Calculated properties

formula	case	functional	remark	result
a 5-atom Ta cluster on α-cristobalite SiO2(101) with 2.4 OSiMe3 and 2.4 OH per nm²	lowest flat-lying form	r2SCAN+rVV10	may include a change of the surface itself; an atom lies within the surface; the flat form isn't level	shortest Ta-Ta internuclear distance in the cluster 2.40 Å; shortest adsorbate–H(surface) distance 2.01 Å; Bader charge transfer from the cluster to the support (positive when the cluster loses electrons) 1.67 e; Hirshfeld net spin population N↑ − N↓ of the cluster 0.9 μB; adhesion energy of the cluster to the support, without cluster relaxation energy (positive = attractive) 3.63 eV
Ta_4 cluster adsorbed on Rh(111)	most stable three-dimensional or standing geometry	PBEsol	-	shortest Ta-Ta internuclear distance in the cluster 2.55 Å; shortest adsorbate–Rh(surface) distance 2.46 Å; Bader charge transfer from the cluster to the support (positive when the cluster loses electrons) 2.31 e; Hirshfeld net spin population N↑ − N↓ of the cluster 0.5 μB; adhesion energy of the cluster to the support, without cluster relaxation energy (positive = attractive) 14.94 eV